Computed values

Crystal & Space group & Functional & Absorption of a small sphere in water (400 to 700 nm) [μm²/μm³] & Absorption of a small sphere in water (700 to 1350 nm) [μm²/μm³] \\
\hline
V4W3Rh & Pmmm & r2SCAN meta-GGA & 11 & 3.1 \\
FeRh2Cu & Fm-3m & r2SCAN meta-GGA & 11 & 3.4 \\
YSnBi2 & P4/mmm & r2SCAN+rVV10 & 15 & 4.5 \\
CaPdGa11 & C2/m & r2SCAN meta-GGA & 6.5 & 1.8 \\
Rb2Mg5Tl3 & I4/mmm & r2SCAN meta-GGA & 16 & 4.9 \\
SrYAg10 & Pmmm & r2SCAN meta-GGA & 45 & 3.0 \\
TaNbIrPt & Pmmm & r2SCAN meta-GGA & 10 & 6.1 \\
Y5Mg4Ru4 & I4/m & r2SCAN meta-GGA & 13 & 3.9 \\
Mg5Pd3Ag & P63/mcm & r2SCAN meta-GGA & 29 & 1.9 \\
Zn2InGa4 & Immm & r2SCAN meta-GGA & 4.1 & 1.3 \\
A15 Cr3Ir & - & r2SCAN meta-GGA & 8.5 & 3.1 \\
Co2TaGa & Fm-3m & r2SCAN meta-GGA & 5.2 & 3.0 \\
Y6SbS5 & C2/m & r2SCAN meta-GGA & 36 & 8.2 \\
CaRu4P12 & Im-3 & r2SCAN meta-GGA & 4.4 & 5.2 \\
Sr3Rh2Pd2Sb4 & P-3m1 & r2SCAN+rVV10 & 28 & 8.3 \\
Y2AuAl8 & P4/mmm & r2SCAN meta-GGA & 10 & 5.3 \\
YScMgIn & F-43m & r2SCAN meta-GGA & 17 & 4.5 \\
La3Pt4Zn4 & Immm & r2SCAN meta-GGA & 18 & 5.4 \\
PtAuSe4 & C2/m & r2SCAN+rVV10 & 16 & 3.4 \\
NiRhPt2 & I4/mmm & r2SCAN meta-GGA & 10 & 2.3 \\
BaCu2Si2 & Cmcm & r2SCAN meta-GGA & 20 & 6.8 \\
β-Be & - & r2SCAN meta-GGA & 15 & 7.8 \\
FeRhAl2 & P4/mmm & r2SCAN meta-GGA & 22 & 4.3 \\
Mn2O2Se & I4/mmm & r2SCAN meta-GGA & 44 & 1.1 \\